Computed values

KI2 (C2/m) by DFT-PBEsol -> ρ_calc 3.218 g/cm3, average nearest-neighbor distance 3.195 angstrom, unit-cell edge length a 9.395 angstrom, unit cell dimension c 13.30 angstrom, average I nearest-neighbor distance 3.071 angstrom
Pb3Sn2S3TeSe (Cm) by DFT-PBEsol -> ρ_calc 7.199 g/cm3, average nearest-neighbor distance 2.930 angstrom, unit-cell edge length a 34.65 angstrom, b 4.235 angstrom, unit cell dimension c 7.322 angstrom, β angle of the conventional unit cell 93.86 °
ordered WAl0.5Ga0.5Se4 (Cm) by DFT-r2SCAN -> ρ_calc 6.932 g/cm3, average nearest-neighbor distance 2.455 angstrom, unit-cell edge length a 11.49 angstrom, b 7.108 angstrom, unit cell dimension c 6.491 angstrom, β angle of the conventional unit cell 97.91 °
Cu4Ni (I4/m) by DFT-r2SCAN -> ρ_calc 9.292 g/cm3, average nearest-neighbor distance 2.500 angstrom, unit-cell edge length a 5.604 angstrom, unit cell dimension c 3.561 angstrom, mean bond length at the Cu site for 12-fold coordination 2.511 angstrom
Fe3Pt6Mn2Ni (C2/m) by DFT-r2SCAN (remark: not the ground state) -> ρ_calc 14.67 g/cm3, average nearest-neighbor distance 2.645 angstrom, unit-cell edge length a 9.139 angstrom, b 5.616 angstrom, unit cell dimension c 6.668 angstrom, β angle of the conventional unit cell 94.81 °
Mo3As2P (R32) by DFT-r2SCAN -> ρ_calc 8.320 g/cm3, average nearest-neighbor distance 2.504 angstrom, unit-cell edge length a 5.742 angstrom, unit cell dimension c 9.829 angstrom, mean bond length at the P site for 6-fold coordination 2.495 angstrom, mean bond length at the As site for 6-fold coordination 2.533 angstrom
Ti3Fe (Pm-3n) by DFT-r2SCAN -> ρ_calc 5.635 g/cm3, average nearest-neighbor distance 2.522 angstrom, unit-cell edge length a 4.899 angstrom, mean bond length at the Ti site for 14-fold coordination 2.846 angstrom
Fe13Sn2Ge (P4/mmm) by DFT-r2SCAN -> ρ_calc 8.352 g/cm3, average nearest-neighbor distance 2.503 angstrom, unit-cell edge length a 5.862 angstrom, unit cell dimension c 5.994 angstrom, mean bond length at the Ge site for 8-fold coordination 2.536 angstrom, mean bond length at the Sn site for 8-fold coordination 2.628 angstrom
MnFeB2 (I41md) by DFT-PBEsol -> ρ_calc 6.902 g/cm3, average nearest-neighbor distance 1.962 angstrom, mean bond length at the Mn site for 7-fold coordination 2.144 angstrom, mean bond length at the Fe site for 7-fold coordination 2.148 angstrom
ordered Hf0.25Ti0.75Br2.5I0.5 (Cm) by r²SCAN+D3(BJ) (remark: doubtful) -> ρ_calc 4.613 g/cm3, average nearest-neighbor distance 2.613 angstrom, unit-cell edge length a 14.22 angstrom, b 11.52 angstrom, unit cell dimension c 6.896 angstrom, β angle of the conventional unit cell 118.8 °
TiPtSeSTe2 (P1) by r²SCAN+rVV10 -> ρ_calc 7.136 g/cm3, average nearest-neighbor distance 2.490 angstrom, unit-cell edge length a 7.080 angstrom, b 7.107 angstrom, unit cell dimension c 7.297 angstrom, mean bond length at the Se site for 3-fold coordination 2.546 angstrom
Mg2AgPd3Al4 (P1) by DFT-r2SCAN -> ρ_calc 5.918 g/cm3, average nearest-neighbor distance 2.617 angstrom, unit-cell edge length a 5.262 angstrom, b 5.264 angstrom, unit cell dimension c 6.775 angstrom, mean bond length at the Ag site for 11-fold coordination 2.846 angstrom
Ni6InPdSn3Sb (Pmm2) by DFT-r2SCAN -> ρ_calc 8.800 g/cm3, average nearest-neighbor distance 2.563 angstrom, unit-cell edge length a 4.351 angstrom, b 5.133 angstrom, unit cell dimension c 8.883 angstrom, mean bond length at the In site for 6-fold coordination 2.641 angstrom
V6Cr2Mo3In (Immm) by DFT-r2SCAN -> ρ_calc 8.023 g/cm3, average nearest-neighbor distance 2.558 angstrom, unit-cell edge length a 4.304 angstrom, b 6.111 angstrom, unit cell dimension c 12.79 angstrom, mean bond length at the Cr site for 8-fold coordination 2.575 angstrom
Ga3AlIn2Sb3As3 (P1) by DFT-PBEsol -> ρ_calc 5.314 g/cm3, average nearest-neighbor distance 2.556 angstrom, unit-cell edge length a 6.016 angstrom, b 7.399 angstrom, unit cell dimension c 8.559 angstrom, mean bond length at the In site for 4-fold coordination 2.707 angstrom
Hf3Ti3Mo2N8 (P2/m) by DFT-r2SCAN -> ρ_calc 9.741 g/cm3, average nearest-neighbor distance 2.165 angstrom, unit-cell edge length a 5.357 angstrom, b 3.096 angstrom, unit cell dimension c 10.27 angstrom, β angle of the conventional unit cell 100.1 °
ordered In1.5Ga0.5AlN2P (C2) by DFT-r2SCAN -> ρ_calc 5.067 g/cm3, average nearest-neighbor distance 2.093 angstrom, unit-cell edge length a 5.056 angstrom, b 15.03 angstrom, unit cell dimension c 5.056 angstrom, β angle of the conventional unit cell 91.31 °
CsTl3K4S4 (Pm) by DFT-r2SCAN -> ρ_calc 4.533 g/cm3, average nearest-neighbor distance 2.973 angstrom, unit-cell edge length a 7.531 angstrom, b 5.052 angstrom, unit cell dimension c 9.924 angstrom, β angle of the conventional unit cell 90.47 °
BaSr3Au2O (Immm) by DFT-r2SCAN -> ρ_calc 6.361 g/cm3, average nearest-neighbor distance 2.794 angstrom, unit-cell edge length a 4.959 angstrom, b 5.204 angstrom, unit cell dimension c 16.39 angstrom, mean bond length at the Ba site for 2-fold coordination 2.602 angstrom
La2YIn3Se4S2 (P-1) by DFT-HSE06 -> ρ_calc 5.055 g/cm3, average nearest-neighbor distance 2.924 angstrom, unit-cell edge length a 7.344 angstrom, b 7.368 angstrom, unit cell dimension c 8.010 angstrom, mean bond length at the S site for 6-fold coordination 3.099 angstrom
Cd2MgO3 (Cmc21) by DFT-r2SCAN -> ρ_calc 5.603 g/cm3, average nearest-neighbor distance 2.042 angstrom, unit-cell edge length a 10.58 angstrom, b 6.099 angstrom, unit cell dimension c 5.456 angstrom, mean bond length at the Cd site for 4-fold coordination 2.215 angstrom
U3RuRh2Sn3 (P-6) by DFT-PBEsol -> ρ_calc 12.65 g/cm3, average nearest-neighbor distance 2.785 angstrom, unit-cell edge length a 7.231 angstrom, unit cell dimension c 3.993 angstrom, mean bond length at the Ru site for 9-fold coordination 2.863 angstrom, mean bond length at the Rh site for 9-fold coordination 2.857 angstrom
Fe5B2Ge (I4/mcm) by DFT-r2SCAN -> ρ_calc 7.547 g/cm3, average nearest-neighbor distance 2.119 angstrom, unit-cell edge length a 5.595 angstrom, unit cell dimension c 10.50 angstrom, mean bond length at the Ge site for 10-fold coordination 2.456 angstrom
BaSrYTaO6 (I-4) by DFT-HSE06 -> ρ_calc 6.750 g/cm3, average nearest-neighbor distance 2.157 angstrom, unit-cell edge length a 5.867 angstrom, unit cell dimension c 8.445 angstrom, mean bond length at the Ba site for 12-fold coordination 2.967 angstrom, mean bond length at the Sr site for 12-fold coordination 2.959 angstrom